{"formula": "Cl at the Σ9 (221)[1-10] symmetric tilt grain boundary in fcc Rh", "case": "substitutional solute on the Rh site, 2.31 atoms nm⁻²", "xc": "DFT (r2SCAN)", "minimum Cl-Rh internuclear distance [Å]": 2.34, "QTAIM (Bader) atomic charge of the Cl solute [e]": -0.39, "segregation-induced normal expansion of the grain boundary, relative to the undecorated boundary [Å]": 0.07}